DFT results

## the aqueous cleavage of the Si-O bond of Si(OH)2F-OSiH3 (a cluster model of SiO2) by H2PO4⁻, 3 further explicit waters, etchant at 1 mol/L, associative path
PBE0-D3(BJ)/SMD//B3LYP-D4 results
remark: this method missed its lab check
ΔG of the reactant complex vs. separated reactants (25 °C): -1.9 kJ/mol
G_rel of the 1st TS (forming Si–O bond, 25 °C, zero at separated reactants): 16.9 kJ/mol
relative Gibbs energy of intermediate 1 (adduct, 25 °C, separated reactants = 0): 7.3 kJ/mol
ΔG(separated reactants → adduct Int2) at 25 °C: 42.0 kJ/mol
Gibbs free energy of TS3 (Si-O bond cleavage) relative to the separated reactants at 25 °C: 45.7 kJ/mol
free energy of the product complex with respect to the isolated reactants at 25 °C: 4.8 kJ/mol

## the aqueous cleavage of the Si-C bond of Si(OH)F2-CH2SiH3 (a cluster model of SiC or SiCO) by acid hydrolysis with H3O⁺, 3 further explicit waters, etchant at 1 mol/L, associative path
PBE0-D3(BJ)/SMD//B3LYP-D4 results
remark: this method missed its lab check; probably too high, as the hydronium must stay beside the bond
ΔG of the reactant complex vs. separated reactants (25 °C): 28.0 kJ/mol
G_rel of the 1st TS (forming Si–O bond, 25 °C, zero at separated reactants): 61.3 kJ/mol
Gibbs free energy of TS2 (Si–C bond cleavage with 3 H transfers) relative to the separated reactants at 25 °C: 184.3 kJ/mol
free energy of the product complex with respect to the isolated reactants at 25 °C: -29.9 kJ/mol

## the aqueous cleavage of the Si-O bond of SiF3-OSiH3 (a cluster model of SiO2) by two HF, 3 further explicit waters, etchant at 1 mol/L, its parts already together, associative path
ωB97M-V/SMD//B3LYP-D4 results
remark: this method missed its lab check
ΔG of the reactant complex vs. separated reactants (25 °C): 23.5 kJ/mol
Gibbs free energy of the first transition state (Si-F bond formation and H transfer) relative to the separated reactants at 25 °C: 28.5 kJ/mol
relative Gibbs energy of intermediate 1 (adduct, 25 °C, separated reactants = 0): 9.1 kJ/mol
ΔG‡ of TS2 measured from the separated reactants at 25 °C (Si–F formation with 2 H transfers): 25.4 kJ/mol
ΔG(separated reactants → adduct Int2) at 25 °C: -10.8 kJ/mol
ΔG(TS3, Si–O cleavage + H transfer) vs. separated reactants at 25 °C: 8.5 kJ/mol

## the aqueous cleavage of the Si-N bond of Si(NH2)3-NHSiF3 (a cluster model of silicon nitride) by OH⁻, 3 further explicit waters, etchant at 1 mol/L, associative path
ωB97M-V/C-PCM//B3LYP-D4 results
remark: this method missed its lab check
ΔG of the reactant complex vs. separated reactants (25 °C): 23.3 kJ/mol
Gibbs free energy of the first transition state (Si-O bond formation and H transfer) relative to the separated reactants at 25 °C: 72.2 kJ/mol
Gibbs free energy of the intermediate (adduct) relative to the separated reactants at 25 °C: 28.7 kJ/mol
ΔG of TS2 vs. separated reactants (Si–N cleavage, 25 °C): 52.6 kJ/mol
free energy of the product complex with respect to the isolated reactants at 25 °C: -15.7 kJ/mol

## cleavage of the Si–Si bond in the Si cluster model Si(SiH3)(OH)F-SiH3 by aqueous OH⁻, microsolvated by 3 extra waters, 1 mol/L etchant, associative route
PBE0-D3(BJ)/SMD//B3LYP-D4 results
remark: this method missed its lab check
ΔG of the reactant complex vs. separated reactants (25 °C): -25.7 kJ/mol
G(TS1) − ΣG(isolated reactants) at 25 °C (Si–O bond formation and 2 H transfers): 17.5 kJ/mol
relative Gibbs energy of intermediate 1 (adduct, 25 °C, separated reactants = 0): -18.4 kJ/mol
Gibbs energy change from the separated reactants to transition state 2 (Si–Si bond scission) at 25 °C: -4.2 kJ/mol
Gibbs energy of the 2nd intermediate with respect to the infinitely separated reactants at 25 °C (bond ruptured, new group attached to the centre): -22.1 kJ/mol
ΔG(TS3, H transfer) vs. separated reactants at 25 °C: -24.9 kJ/mol

## aqueous cleavage of the Si-H bond of SiH(SiH3)2-H (a cluster model of silicon) by water (helped by F⁻), microsolvated by 3 extra waters, 1 mol/L etchant, associative route
ωB97M-V/SMD//B3LYP-D4 results
remark: this method missed its lab check
ΔG of the reactant complex vs. separated reactants (25 °C): 27.7 kJ/mol
G(TS1) − ΣG(isolated reactants) at 25 °C (Si–O bond formation and 2 H transfers): 99.6 kJ/mol
Gibbs free energy of the intermediate (adduct) relative to the separated reactants at 25 °C: 98.2 kJ/mol
TS2 free energy referenced to the infinitely separated reactants (Si–H bond rupture and 2-fold H transfer, 25 °C): 115.6 kJ/mol
free energy of the product complex with respect to the isolated reactants at 25 °C: -23.1 kJ/mol

## reaction of the OH⁻ anion with GeH3–SnH3 (model compound for GeSn) that cleaves the Ge–Sn linkage in water, 3 more waters included explicitly, 1 mol dm⁻³ etchant, proceeds directly with no adduct
DLPNO-CCSD(T)/CBS//B3LYP-D4 plus ωB97M-V/SMD solvation results
remark: this method missed its lab check
ΔG of the reactant complex vs. separated reactants (25 °C): 31.6 kJ/mol
ΔG(TS1) vs. separated reactants (Ge-O forms, Ge-Sn breaks, 25 °C): 82.8 kJ/mol
Gibbs energy with respect to the infinitely separated reactants of the intermediate with the bond cleaved and a new group attached to the centre at 25 °C: 58.7 kJ/mol
Gibbs free energy change from the isolated reactants to the second transition state (hydrogen transfer) at 25 °C: 108.2 kJ/mol
free energy of the product complex with respect to the isolated reactants at 25 °C: 46.5 kJ/mol

## H3PO4-assisted hydrolysis of the Si–O bond in the SiO2 cluster model SiF3-OSi(OH)2F in aqueous solution, microsolvated by 3 extra waters, 1 mol/L etchant, associative route
PBE0-D3(BJ)/SMD//B3LYP-D4 results
remark: this method missed its lab check
ΔG of the reactant complex vs. separated reactants (25 °C): 3.6 kJ/mol
relative Gibbs energy of intermediate 1 (adduct, 25 °C, separated reactants = 0): 11.7 kJ/mol
Gibbs free energy change from the isolated reactants to the second transition state (hydrogen transfer) at 25 °C: 19.7 kJ/mol
ΔG(separated reactants → adduct Int2) at 25 °C: 7.3 kJ/mol
ΔG(TS3, Si–O cleavage + H transfer) vs. separated reactants at 25 °C: 37.2 kJ/mol
free energy of the product complex with respect to the isolated reactants at 25 °C: 22.6 kJ/mol

## the aqueous cleavage of the Ga-O bond of Ga(OH)2(H2O)-OZn(OH)(H2O)2 (a cluster model of an oxide of In, Ga, Zn or Sn, such as IGZO or ITO) by H2O2 (keeping its O-O bond), 3 further explicit waters, etchant at 1 mol/L, a path on which the metal first binds the new group
ωB97M-V/SMD//B3LYP-D4 results
remark: this method missed its lab check; includes the metal's uptake of water; the metal may hold too few waters; forms with a further bridge, which can be much lower, were left out
ΔG of the reactant complex vs. separated reactants (25 °C): -0.9 kJ/mol
Gibbs free energy of the first transition state (Ga-O bond formation and H transfer) relative to the separated reactants at 25 °C: 38.6 kJ/mol
Gibbs energy with respect to the infinitely separated reactants of the intermediate with the bond intact and a new group other than water coordinated to the metal at 25 °C: 8.6 kJ/mol
ΔG of TS2 vs. separated reactants (Ga–O cleavage, 25 °C): 44.7 kJ/mol
free energy of the product complex with respect to the isolated reactants at 25 °C: 10.0 kJ/mol

## aqueous-phase silicon–oxygen bond cleavage by HF2⁻ in hydrogen silsesquioxane modeled as the SiH2(OSiH3)–OSiH3 cluster, microsolvated by 3 extra waters, 1 mol/L etchant, associative route
DLPNO-CCSD(T)/CBS//B3LYP-D4 plus ωB97M-V/SMD solvation results
remark: this method missed its lab check
ΔG of the reactant complex vs. separated reactants (25 °C): 38.5 kJ/mol
G_rel of the 1st TS (forming Si–F bond, 25 °C, zero at separated reactants): 49.6 kJ/mol
Gibbs free energy of the intermediate (adduct) relative to the separated reactants at 25 °C: 39.2 kJ/mol
G_rel of transition state 2 (H transfer and Si–O bond rupture, 25 °C, zero at the isolated reactants): 40.6 kJ/mol
free energy of the product complex with respect to the isolated reactants at 25 °C: 8.8 kJ/mol

## reaction of the OH⁻ anion with Si(CH2SiH3)(OH)2–NHSiH3 (model compound for SiCN) that cleaves the Si–N linkage in water, microsolvated by 3 extra waters, 1 mol/L etchant, associative route
LC-ωPBE-D3(BJ)/SMD//B3LYP-D4 results
remark: this method missed its lab check
ΔG of the reactant complex vs. separated reactants (25 °C): -6.9 kJ/mol
G_rel of the 1st TS (forming Si–O bond, 25 °C, zero at separated reactants): 60.7 kJ/mol
Gibbs free energy of the intermediate (adduct) relative to the separated reactants at 25 °C: 35.5 kJ/mol
G_rel of transition state 2 (H transfer and Si–N bond rupture, 25 °C, zero at the isolated reactants): 67.2 kJ/mol
free energy of the product complex with respect to the isolated reactants at 25 °C: -34.7 kJ/mol

## Si-Si scission by H2O(l) (Si model cluster: SiF3-Si(SiH3)3), in neat water with 3 additional explicit waters, associative route
ωB97M-V/C-PCM//B3LYP-D4 results
remark: this method missed its lab check
ΔG of the reactant complex vs. separated reactants (25 °C): 24.5 kJ/mol
Gibbs free energy of the first transition state (Si-O bond formation and H transfer) relative to the separated reactants at 25 °C: 54.1 kJ/mol
relative Gibbs energy of intermediate 1 (adduct, 25 °C, separated reactants = 0): 24.1 kJ/mol
Gibbs energy change from the separated reactants to transition state 2 (Si–Si bond scission) at 25 °C: 90.4 kJ/mol
Gibbs energy of the 2nd intermediate with respect to the infinitely separated reactants at 25 °C (bond ruptured, new group attached to the centre): 68.5 kJ/mol
Gibbs free energy of TS3 (3 H transfers) relative to the separated reactants at 25 °C: 75.2 kJ/mol

## the aqueous cleavage of the Sc-O bond of ScF2(H2O)-OSc(OH)2(H2O) (a cluster model of Sc2O3) by HF, 3 further explicit waters, etchant at 1 mol/L, a path on which the metal first binds the new group
LC-ωPBE-D3(BJ)/SMD//B3LYP-D4 results
remark: this method missed its lab check; includes the metal's uptake of water; the metal may hold too few waters; forms with a further bridge, which can be much lower, were left out
ΔG of the reactant complex vs. separated reactants (25 °C): -69.4 kJ/mol
G_rel of the 1st TS (forming Sc–F bond, 25 °C, zero at separated reactants): -51.2 kJ/mol
Gibbs energy with respect to the infinitely separated reactants of the intermediate with the bond intact and a new group other than water coordinated to the metal at 25 °C: -113.5 kJ/mol
free energy of the product complex with respect to the isolated reactants at 25 °C: -68.4 kJ/mol

## aqueous Si-O scission with HF as the etching species (Si(OH)3-OSi(OH)3 cluster for SiO2), microsolvated by 3 extra waters, 1 mol/L etchant, associative route
LC-ωPBE-D3(BJ)/SMD//B3LYP-D4 results
remark: this method missed its lab check
ΔG of the reactant complex vs. separated reactants (25 °C): 18.5 kJ/mol
G_rel of the 1st TS (forming Si–F bond, 25 °C, zero at separated reactants): 59.5 kJ/mol
relative Gibbs energy of intermediate 1 (adduct, 25 °C, separated reactants = 0): 35.5 kJ/mol
Gibbs free energy change from the isolated reactants to the second transition state (hydrogen transfer) at 25 °C: 36.2 kJ/mol
ΔG(separated reactants → adduct Int2) at 25 °C: 34.9 kJ/mol
Gibbs free energy of TS3 (Si-O bond cleavage) relative to the separated reactants at 25 °C: 44.0 kJ/mol

## the aqueous cleavage of the Si-Si bond of Si(SiH3)2(OH)-SiH3 (a cluster model of silicon) by HF2⁻, 4 further explicit waters, etchant at 1 mol/L, associative path
LC-ωPBE-D3(BJ)/SMD//B3LYP-D4 results
remark: this method missed its lab check
ΔG of the reactant complex vs. separated reactants (25 °C): 22.9 kJ/mol
G(TS1) − ΣG(isolated reactants) at 25 °C (Si–F bond formation and 2 H transfers): 58.8 kJ/mol
relative Gibbs energy of intermediate 1 (adduct, 25 °C, separated reactants = 0): 43.0 kJ/mol
Gibbs energy of the 2nd intermediate with respect to the infinitely separated reactants at 25 °C (bond ruptured, new group attached to the centre): 85.3 kJ/mol
Gibbs free energy of TS3 (2 H transfers) relative to the separated reactants at 25 °C: 85.2 kJ/mol
free energy of the product complex with respect to the isolated reactants at 25 °C: -70.2 kJ/mol

## the aqueous cleavage of the Si-O bond of SiF-O at a corner of the cube Si8O12, whose other corners bear H (a cluster model of SiO2) by H3PO4, 3 further explicit waters, etchant at 1 mol/L, associative path
PBE0-D3(BJ)/SMD//B3LYP-D4 results
remark: this method missed its lab check
ΔG of the reactant complex vs. separated reactants (25 °C): 26.0 kJ/mol
G_rel of the 1st TS (forming Si–O bond, 25 °C, zero at separated reactants): 57.8 kJ/mol
Gibbs free energy of the intermediate (adduct) relative to the separated reactants at 25 °C: 31.1 kJ/mol
G_rel of transition state 2 (H transfer and Si–O bond rupture, 25 °C, zero at the isolated reactants): 70.7 kJ/mol
free energy of the product complex with respect to the isolated reactants at 25 °C: 12.3 kJ/mol

## aqueous In-P scission with HBr as the etching species (InCl2(H2O)-PH2 cluster for InP), 3 additional explicit water molecules, 1 M preassociated etchant, incoming ligand binds to the metal first
LC-ωPBE-D3(BJ)/SMD//B3LYP-D4 results
remark: this method missed its lab check; includes the metal's uptake of water; the metal may hold too few waters
ΔG of the reactant complex vs. separated reactants (25 °C): 14.2 kJ/mol
G_rel of the 1st TS (forming In–Br bond, 25 °C, zero at separated reactants): 26.5 kJ/mol
Gibbs free energy of the first intermediate (bond intact, new non-water ligand on the metal) relative to the separated reactants at 25 °C: -17.4 kJ/mol
Gibbs free energy change from the isolated reactants to the second transition state (hydrogen transfer) at 25 °C: 19.1 kJ/mol
Gibbs free energy of the second intermediate (bond intact, new non-water ligand on the metal) relative to the separated reactants at 25 °C: -33.1 kJ/mol
Gibbs free energy of TS3 (In-P bond cleavage) relative to the separated reactants at 25 °C: -21.0 kJ/mol

## the aqueous oxidation of the Si-Si bond of Si(SiH3)F2-SiH3 (a cluster model of silicon) by H2SO5, 3 further explicit waters, etchant at 1 mol/L, its parts already together, multistep oxidation
PBE0-D3(BJ)/SMD//B3LYP-D4 results
remark: this method missed its lab check; a structure keeps a stray imaginary mode
ΔG of the reactant complex vs. separated reactants (25 °C): 23.9 kJ/mol

## H3PO4-assisted hydrolysis of the Si–N bond in SiH2(NH2)-NHSiH3 (a cluster model of H-rich nitride or polysilazane) in aqueous solution, microsolvated by 3 extra waters, 1 mol/L etchant, associative route
LC-ωPBE-D3(BJ)/SMD//B3LYP-D4 results
remark: this method missed its lab check
ΔG of the reactant complex vs. separated reactants (25 °C): 0.1 kJ/mol
G_rel of the 1st TS (forming Si–O bond, 25 °C, zero at separated reactants): 7.0 kJ/mol
relative Gibbs energy of intermediate 1 (adduct, 25 °C, separated reactants = 0): -34.6 kJ/mol
TS2 free energy vs. free reactants (2 H transfers, 25 °C): -6.4 kJ/mol
ΔG(separated reactants → adduct Int2) at 25 °C: -45.6 kJ/mol
relative Gibbs energy of the third transition state (Si-O bond formation, 25 °C, separated reactants = 0): -15.9 kJ/mol

## H3O⁺-assisted cleavage of the Si–N bond by HF in water for the Si(CH3)2(NH2)-NHSiH3 cluster model of SiCN, reactants plus 3 explicit H2O, preformed etchant complex conc. 1 M, associative mechanism
ωB97M-V/C-PCM//B3LYP-D4 results
remark: this method missed its lab check
ΔG of the reactant complex vs. separated reactants (25 °C): -49.7 kJ/mol
Gibbs free energy of the first transition state (Si-F bond formation and H transfer) relative to the separated reactants at 25 °C: -18.2 kJ/mol
relative Gibbs energy of intermediate 1 (adduct, 25 °C, separated reactants = 0): -42.8 kJ/mol
ΔG(separated reactants → adduct Int2) at 25 °C: -82.1 kJ/mol
Gibbs free energy of TS3 (Si-N bond cleavage) relative to the separated reactants at 25 °C: -65.5 kJ/mol
free energy of the product complex with respect to the isolated reactants at 25 °C: -108.9 kJ/mol

## splitting of the germanium–hydrogen bond of GeH2(SiH3)–H (a cluster mimicking SiGe) by solvent water, +3 explicit H2O, pure H2O, direct, no adduct
LC-ωPBE-D3(BJ)/SMD//B3LYP-D4 results
remark: this method missed its lab check
ΔG of the reactant complex vs. separated reactants (25 °C): 21.4 kJ/mol
free energy barrier measured from the isolated reactants at 25 °C for forming Ge–O and breaking Ge–H with 4 H transfers: 189.5 kJ/mol
free energy of the product complex with respect to the isolated reactants at 25 °C: 26.0 kJ/mol

## aqueous cleavage of the Si-Si bond of SiH3-SiH3 (a cluster model of silicon) by water (helped by ethylenediamine), microsolvated by 3 extra waters, 1 mol/L etchant, associative route
PBE0-D3(BJ)/SMD//B3LYP-D4 results
remark: this method missed its lab check
ΔG of the reactant complex vs. separated reactants (25 °C): 31.8 kJ/mol
Gibbs free energy of the first transition state (Si-O bond formation and H transfer) relative to the separated reactants at 25 °C: 66.5 kJ/mol
relative Gibbs energy of intermediate 1 (adduct, 25 °C, separated reactants = 0): 61.5 kJ/mol
Gibbs energy change from the separated reactants to transition state 2 (Si–Si bond scission) at 25 °C: 66.3 kJ/mol
Gibbs energy of the 2nd intermediate with respect to the infinitely separated reactants at 25 °C (bond ruptured, new group attached to the centre): 51.6 kJ/mol
ΔG(isolated reactants → IM3) at 25 °C (bond broken and new group on the center in IM3): 50.5 kJ/mol

## the aqueous cleavage of the Si-O bond of Si(OH)2-O in the ring Si(OH)2O(SiH2O)3 (a cluster model of SiO2) by water, 3 further explicit waters, in pure water, associative path
PBE0-D3(BJ)/SMD//B3LYP-D4 results
remark: this method missed its lab check
ΔG of the reactant complex vs. separated reactants (25 °C): 9.7 kJ/mol
G_rel of the 1st TS (forming Si–O bond, 25 °C, zero at separated reactants): 59.1 kJ/mol
relative Gibbs energy of intermediate 1 (adduct, 25 °C, separated reactants = 0): 55.1 kJ/mol
ΔG(separated reactants → adduct Int2) at 25 °C: 80.9 kJ/mol
free energy of the product complex with respect to the isolated reactants at 25 °C: 23.1 kJ/mol

## aqueous cleavage of the Si-Si bond of SiH-Si under the dimer of a nine-atom cage cut from Si(100) and capped with H (a cluster model of silicon) by HF, 3 more waters included explicitly, 1 mol dm⁻³ etchant, proceeds directly with no adduct
ωB97M-V/C-PCM//B3LYP-D4 results
remark: this method missed its lab check
ΔG of the reactant complex vs. separated reactants (25 °C): 36.2 kJ/mol
Gibbs energy with respect to the infinitely separated reactants of the intermediate with the bond cleaved and a new group attached to the centre at 25 °C: 115.8 kJ/mol
TS2 free energy vs. free reactants (2 H transfers, 25 °C): 121.9 kJ/mol
free energy of the product complex with respect to the isolated reactants at 25 °C: -37.0 kJ/mol